First-principles data

PET-OMAD-S (machine-learned potential) run on cubic RhTiLiGe (F-43m, cubic) finished: enthalpy of formation = -0.7 eV/atom
rVV10 run on Sn2MoSe2Te4 (P3m1) finished: enthalpy of formation = 0.0 eV/atom
AM05 run on tetragonal Os4CuV5 (P4/mmm, tetragonal) (remark: doubtful: it includes the strain energy of another functional's geometry) finished: enthalpy of formation = -0.1 eV/atom
r²SCAN+rVV10 run on orthorhombic MoReSe4 (Cmmm, orthorhombic) (remark: doubtful: it includes the strain energy of another functional's geometry) finished: enthalpy of formation = -0.1 eV/atom
hybrid DFT (HSE06) run on monoclinic SrBaGeS4 (P2_1/m, monoclinic) finished: enthalpy of formation = -1.6 eV/atom
PET-OMat-S (machine-learned potential) run on monoclinic AlCo3WZr2Ge2 (Pm, monoclinic) finished: enthalpy of formation = -0.4 eV/atom
PET-OMat-S (machine-learned potential) run on tetragonal Cr2YSi2 (I4/mmm, tetragonal) finished: enthalpy of formation = -0.5 eV/atom
SevenNet-l3i5 (machine-learned potential) run on tetragonal BiPdRh (P4/nmm, tetragonal) finished: enthalpy of formation = -0.2 eV/atom
SevenNet-0 (machine-learned potential) run on orthorhombic NbTlF8 (Amm2, orthorhombic) finished: enthalpy of formation = -2.5 eV/atom
DFT-PBEsol run on rhombohedral ZnBa3S4 (R-3c, rhombohedral) finished: enthalpy of formation = -1.8 eV/atom
hybrid DFT (HSE06) run on orthorhombic AlRu6Ti5 (Immm, orthorhombic) finished: enthalpy of formation = -1.0 eV/atom
MACE-MPA-0 (machine-learned potential) run on trigonal ordered Cd0.75Zn0.25S0.5Se0.5 (P3m1, trigonal) finished: enthalpy of formation = -0.6 eV/atom
SevenNet-0 (machine-learned potential) run on orthorhombic ordered In0.8Al0.2P0.2As0.8 (Imm2, orthorhombic) finished: enthalpy of formation = -0.3 eV/atom
PET-OMat-S (machine-learned potential) run on monoclinic Ta2Zr2C3 (C2/m, monoclinic) finished: enthalpy of formation = -0.8 eV/atom
vdW-DF3-opt1 run on tetragonal Nb5Te2 (I4/mmm, tetragonal) finished: enthalpy of formation = -0.2 eV/atom
BEEF-vdW run on monoclinic Ga3B2As4Sb (Cm, monoclinic) (remark: doubtful: it includes the strain energy of another functional's geometry) finished: enthalpy of formation = 0.0 eV/atom
SevenNet-0 (machine-learned potential) run on monoclinic Cu3SnO4 (Pc, monoclinic) (remark: doubtful: it relaxed to a cell whose proportions differ from the given one's by over 8%) finished: enthalpy of formation = -0.7 eV/atom
DFT (LDA) run on cubic Mn2Np (Fd-3m, cubic) (remark: doubtful) finished: enthalpy of formation = 0.2 eV/atom
LAK run on orthorhombic ZrAu2K2Te4 (C222, orthorhombic) finished: enthalpy of formation = -0.8 eV/atom
PET-OMat-S (machine-learned potential) run on monoclinic Co2PtTi (P2_1/m, monoclinic) finished: enthalpy of formation = -0.5 eV/atom
hybrid DFT (HSE06) run on tetragonal Ni2Fe3 (P4/mmm, tetragonal) (remark: doubtful: it relaxed to a cell whose proportions differ from the given one's by over 8%) finished: enthalpy of formation = -0.2 eV/atom
SevenNet-l3i5 (machine-learned potential) run on In4AlAs4Sb (Imm2) finished: enthalpy of formation = -0.2 eV/atom
WC run on Y4AlS3 (I4/mmm) (remark: doubtful: it includes the strain energy of another functional's geometry) finished: enthalpy of formation = -1.7 eV/atom
PET-OMAD-S (machine-learned potential) run on Zr3InN (Pm-3m) finished: enthalpy of formation = -1.0 eV/atom